Calculated properties

[MACE-MPA-0 (machine-learned potential)] MnFe2Pt (I4/mmm), (100) surface plane, 7.2 Å film (remark: not the ground state): surface energy = 2.18 J m⁻²
[hybrid DFT (HSE06)] SrAu4ZnIn (I-4m2), (100) surface plane, 10.6 Å film (remark: doubtful: it includes the strain energy of another functional's geometry): surface energy = 0.79 J m⁻²
[LAK] Pb2HgS3 (C2/m), (001) surface plane, 12.0 Å film (remark: doubtful: it includes the strain energy of another functional's geometry): surface energy = 0.18 J m⁻²
[optB86b-vdW] CaCuAl (I4/mmm), (100) surface plane, 8.6 Å film (remark: doubtful: it includes the strain energy of another functional's geometry): surface energy = 1.06 J m⁻²
[EAM (force field)] Ti5TaCo6 (Cmmm), (010) surface plane, 12.5 Å film: surface energy = 1.63 J m⁻²
[SG4] W2RuIr4Cu (P3m1), (11-20) surface plane, 6.8 Å film (remark: doubtful: it includes the strain energy of another functional's geometry): surface energy = 3.46 J m⁻²
[DFT (LDA)] BiIn3Se6 (P2_1/m), (010) surface plane, 8.3 Å film (remark: doubtful: it includes the strain energy of another functional's geometry): surface energy = 0.39 J m⁻²
[BEEF-vdW] Ir2CoAl4 (R-3m), (0001) surface plane, 13.3 Å film: surface energy = 1.56 J m⁻²
[DFT (r2SCAN)] Ag2CuAl (P4mm), (110) surface plane, 6.4 Å film: surface energy = 1.16 J m⁻²
[hybrid DFT (HSE06)] Ca2RhZn3 (P63/mmc), (10-10) surface, 4.6 Å film (remark: doubtful: it includes the strain energy of another functional's geometry): surface energy = 0.72 J m⁻²
[DFT (LDA)] ScZr2Zn5 (I4/mmm), (100) surface plane, 11.1 Å film (remark: doubtful: it includes the strain energy of another functional's geometry): surface energy = 1.99 J m⁻²
[DFT (LDA)] BaSnNb2O8 (C2/m), (110) surface plane, 10.0 Å film (remark: doubtful: it includes the strain energy of another functional's geometry): surface energy = 0.83 J m⁻²